First-principles data

At the LDA level, HfLi2I6 (P-31m) shows a mean atomic volume of 31.0 A^3/atom.
At the r2SCAN level, CaGeC (P4/nmm) shows a mean atomic volume of 17.9 A^3/atom.